DFT results

When the band of the symmetric C-H stretch of CH3 bonded to Si (3 modes per cell) at the reacting site after the step SiMe3(NMe2) → SiMe3* + NMe2* on HfO$_2$($\bar{1}$11) (monoclinic, clean surface) (slab model with a cell area of 1.3 nm²) is calculated with rev-vdW-DF2 (remark: not checked against measurements; the product may have lower forms), the infrared intensity I$_⊥$ (per cell, field perpendicular to the surface plane) is 0.9 km/mol.
When the band of the symmetric N-H stretch of NH2 bonded to Hf and Si (one mode per cell) at the reacting site after the step N-H* + Hf(NEtMe)4 → N-Hf(NEtMe)3* + HNEtMe on (0001) surface of β-Si$_3$N$_4$ bearing 6.0 NH$_2$ and 6.0 NH per square nanometer (slab model with a cell area of 1.5 nm²) is calculated with PBEsol (remark: not checked against measurements; the product may have lower forms), the infrared intensity I$_⊥$ (per cell, field perpendicular to the surface plane) is 0.0 km/mol.
When the band of the O-H stretch of hydrogen-bonded OH bonded to Si (the 3rd highest in wavenumber of 3 such; one mode per cell) at the reacting site before the step O-H* + O-Hf(C5H5)(NMe2)2* → (O)2Hf(C5H5)(NMe2)* + HNMe2 (earlier: HfCp(NMe2)3 binds at O-H and loses NMe2 as HNMe2) on a-SiO$_2$ with 4.1 surface OH sites per nm² (slab model with a cell area of 1.5 nm²) is calculated with PBEsol (remark: not checked against measurements; one small patch, and a learned potential made the glass; rough, from few k-points), the IR band intensity per simulation cell (sum over both field directions parallel to the surface) is 1800 km/mol.
We ran PBEsol on the band of the Ge-H stretch of GeH2 bonded to two Si (the lower in wavenumber of 2 such; one mode per cell) at the reacting site before the step Cl* + H* → HCl(g) (with one atom from each of two neighbouring top atoms that aren't dimerised (GeH-Cl and GeH-H); each site atom also has an outer H) on otherwise H-covered Si(001)-2×1 (2.4 nm² cell) (remark: not checked against measurements; rough, from few k-points) and found that its IR band intensity per simulation cell (sum over both field directions parallel to the surface) is 240 km/mol.
When the band of the rock of CH3 bonded to Si (mixed with the antisymmetric Si-C stretch of CH3 bonded to Si; the lower in wavenumber of 2 such; 2 modes per cell) at the reacting site after the step O-H* + SiMe3(NMe2) → O-SiMe3* + HNMe2 on a-Al$_2$O$_3$ with 7.2 surface OH sites per nm² (slab model with a cell area of 1.1 nm²) is calculated with rev-vdW-DF2 (remark: not checked against measurements; one small patch, and a learned potential made the glass; the product may have lower forms), the infrared intensity I$_⊥$ (per cell, field perpendicular to the surface plane) is 11 km/mol.
We ran r2SCAN+rVV10 on the band of the scissor of NH2 bonded to Al (one mode per cell) at the reacting site after the step N-H* + SiMe3(NMe2) → N-SiMe3* + HNMe2 on saturated AlN(10$\bar{1}$0) with one Al–NH$_2$ bond per topmost Al and one N–H bond per topmost N (slab model with a cell area of 0.9 nm²) (remark: not checked against measurements; the product may have lower forms) and found that its infrared intensity I$_⊥$ (per cell, field perpendicular to the surface plane) is 6.1 km/mol.